First-principles data

compound, space group, case, theory, remark, E_form [eV atom⁻¹], lab value
CoMoAs2, "P6_3/mmc, no. 194", -, r2SCAN meta-GGA, -, -0.28, -
RuPtCoNi2Al3, R3m, 2 + 2 superlattice, vdW-DF-cx, doubtful: it includes the strain energy of another functional's geometry, -0.52, -
AgAlGaS3Br, "Pm, no. 6", 2 + 2 superlattice, PET-OMAD-S (machine-learned potential), -, -0.77, -
Mg2Cd2CoCu3, "P4mm, no. 99", 1 + 1 superlattice, HSE06 hybrid DFT, doubtful: it includes the strain energy of another functional's geometry, -0.04, -
rock-salt ScN, -, -, MS-B86bl, -, -1.85, formation enthalpy = -75 kcal/mol (298 K)
Ce2Co2SiGeH2, "P4mm, no. 99", 1 + 1 superlattice, SOGGA11, -, -0.53, -
Ag2AlGaS4, "P3m1, no. 156", 3 + 3 superlattice, r2SCAN meta-GGA, -, -0.68, -
ThSnS3, "P2_1/m, no. 11", -, DFT (PBEsol), -, -1.38, -
KO, "Cmce, no. 64", -, SevenNet-0 (machine-learned potential), -, -1.09, formation enthalpy = -495.8 kJ/mol for K2O2 (298 K)
YPt2Ge, P63/mmc, -, DFT (PBEsol), -, -0.99, -
Ti4CrMoCo2, P4/mmm, 1 + 1 superlattice, DFT (PBEsol), -, -0.24, -
Co2PtPdCu2, "P-4m2, no. 115", -, MACE-MPA-0 (machine-learned potential), -, 0.49, -
Mg4La6GaSn, Cmmm, 1 + 1 superlattice, SevenNet-l3i5 (machine-learned potential), -, -0.34, -
In2AlGaSe6, "R3m, no. 160", 2 + 2 superlattice, rev-vdW-DF2, -, -0.58, -
YZrNi2Al, Imm2, -, DFT-LDA, doubtful: it includes the strain energy of another functional's geometry, -0.51, -
SrS3, "Aea2, no. 41", -, HSE06 hybrid DFT, -, -1.12, -
Sr2Pd2Ga, "Fdd2, no. 43", -, r2SCAN+D3(BJ), doubtful: it includes the strain energy of another functional's geometry, -0.71, -
Co4NiPt, "Pmn2_1, no. 31", 2 + 2 superlattice, SevenNet-0 (machine-learned potential), -, -0.02, -
ordered Ba0.5Sr0.5At2, "P-3m1, no. 164", 2 + 2 superlattice, rev-vdW-DF2, -, -1.71, -
CoNi3Se2S2, P-42m, 2 + 2 superlattice, r2SCAN+rVV10, -, -0.37, -
CaIrO3, "Cmcm, no. 63", -, DFT (PBEsol), doubtful, -1.77, -
Zr3Pt2Ni, "P2_1/m, no. 11", -, HSE06 hybrid DFT, -, -0.98, -
Al2SnBi2, "I4/mmm, no. 139", -, r2SCAN meta-GGA, doubtful: it relaxed to a cell whose proportions differ from the given one's by over 8%, 0.27, -
Mg2ZrTiO6, R3, 2 + 2 superlattice, SCAN, doubtful: it includes the strain energy of another functional's geometry, -3.37, -